First-principles data

Sr2AlAu (Amm2) was studied in WC, where its N(E) within ~0.2 eV of EF equals 0.816 states/eV per atom and its average Fermi velocity equals 3.832 10⁵ m/s.